DFT results

When VSe₂ [P6₃/mmc, #194] is calculated with r²SCAN+rVV10, the reflectance trough wavelength is 460 nm and the reflectance at the dip is 32 %.
We ran DFT-r2SCAN on Ba₂Au₆GaSi [Fm3̄m, #225] and found that its reflectance trough wavelength is 520 nm and its reflectance at the dip is 26 %.
When LaY5Se6 [C2/m] is calculated with DFT-r2SCAN, the reflectance trough wavelength is 390 nm and the reflectance at the dip is 6 %.
When Sc3TaIr4 [I4/mmm] is calculated with DFT-r2SCAN, the reflectance trough wavelength is 490 nm and the reflectance at the dip is 38 %.
When Ac₂RhBr [R3̄m, #166] is calculated with r²SCAN+rVV10, the reflectance trough wavelength is 550 nm and the reflectance at the dip is 30 %.
When Sc₄NiPt₂ [R3̄m, #166] is calculated with DFT-r2SCAN, the reflectance trough wavelength is 460 nm and the reflectance at the dip is 33 %.
When Sr₂In₃Sn [Cm, #8] is calculated with DFT-r2SCAN, the reflectance trough wavelength is 690 nm and the reflectance at the dip is 51 %.
We ran DFT-r2SCAN on TiIrZn [Cmcm, #63] and found that its reflectance trough wavelength is 570 nm and its reflectance at the dip is 46 %.